1. rhombohedral Au5Sb (R32): DFT (PBEsol) (remark: doubtful) average DOS within approximately ±0.4 eV of the Fermi level 0.298 states/eV per atom
2. rhombohedral GeSiCSn (R3m), neutral Si vacancy, biaxially strained by -2% in the (0001) plane (ordered-cell indices), supercell of 28 atoms: DFT (PBE) average DOS within approximately ±0.4 eV of the Fermi level 0.166 states/eV per atom
3. monoclinic NbS2Cl2 (C2/m): HSE06 hybrid DFT (remark: doubtful: the step to a band edge, which was taken from another method's bands, may not hold here) theoretical minimum direct energy gap 2.337 eV
4. trigonal Mg2CdZn3O6 (P3m1): MACE-MPA-0 (machine-learned potential) formation energy -1.83 eV/atom
5. NaCaLaI6 (P312): DFT (PBE) hole conductivity effective mass (directional harmonic mean) 0.871 m_e, modulus of rigidity (Hill average) 7.11 GPa, Young's modulus E in the Hill approximation 18.64 GPa, elastic tensor component C11 24.40 GPa, elastic tensor component C12 12.09 GPa
6. orthorhombic MgSn2O3 (Cmc21), sheet, 2 ML: r2SCAN+D3(BJ) electron affinity (EA) 3.76 eV
7. Zr2O2STe (P21), (100) surface, 17.4 Å film: DFT (PBE) electron affinity (EA) 4.17 eV
8. orthorhombic TiNiSi2(100) surface (Pmn21), film 9.5 angstroms in thickness: RPBE (remark: doubtful: it includes the strain energy of another functional's geometry) surface energy 1.09 J m⁻²
9. Al2AsSb (P3m1): PBE+D2 theoretical band gap 0.32 eV
10. BaCaF4 (R-3m), (11-20) surface, 6.2 Å film: PW91 electron affinity (EA) 1.06 eV
11. ScNi4N5 (P4/mmm): DFT (PBEsol) volume per atom 13.6 A^3/atom
12. In5AlN2Sb4 (Pm), neutral N vacancy (site 1 of 2), 24-atom cell: r2SCAN meta-GGA mean outward relaxation of the nearest neighbours around the defect -0.089 angstrom, displacement d_max of the most displaced host atom 0.354 angstrom
13. trigonal CdSn2Te3 (P-3m1), neutral Sn on the Cd site, 24-atom supercell: DFT (PBE) (remark: doubtful) average DOS within approximately ±0.4 eV of the Fermi level 0.189 states/eV per atom
14. Li (Im-3m), (110) surface, 9.7 Å film: r2SCAN meta-GGA WF 3.28 eV; vs experimental value: Li (Im-3m): work function 2.93 eV (polycrystal, field emission)
15. rhombohedral Al2CTe(11-20) surface (R3m), film 5.5 angstroms in thickness: HSE06@PBE electron affinity (EA) 3.92 eV
16. rhombohedral GeBiSbTe4 (R3m): HSE06 hybrid DFT theoretical band gap 0.51 eV; vs experimental value: GeBiSbTe4 (trigonal, R-3m): band gap 0.2 eV
17. orthorhombic ordered Al0.75In0.25Sb0.5As0.5 (Cmm2): DFT (PBEsol) effective mass of electrons 0.06 m_e
18. In6TeSe3S2, I substituting for S in a sheet, 1 in 6: r2SCAN+D3(BJ) (remark: doubtful) WF 3.87 eV
19. cubic palladium diselenide, Co incorporated on the Pd sublattice, dopant: Co, 25%: DFT (PBE) average DOS within approximately ±0.4 eV of the Fermi level 0.620 states/eV per atom
20. rhombohedral InSbSeTe2 (R3m): PET-OMAD-S+D3(BJ) (machine-learned potential) bulk modulus B_0 53 GPa
21. PtS (P42/mmc), (101) surface, 12.1 Å film: WC theoretical minimum direct energy gap 0.507 eV; vs experimental value: bulk PtS (P42/mmc): optical gap 0.8 eV (300 K, direct)
22. LaBi3 (Pm-3m): DFT-LDA (remark: doubtful) average DOS within approximately ±0.4 eV of the Fermi level 0.532 states/eV per atom
23. rhombohedral zinc tin nitride (R3m): DFT (PBE) volume per atom 14.1 A^3/atom
24. ordered Ge2PBr0.5Cl0.5, S incorporated on the Cl sublattice in a sheet, substitution level 1/4: MACE-MPA-0 (machine-learned potential) ΔE_sub 0.68 eV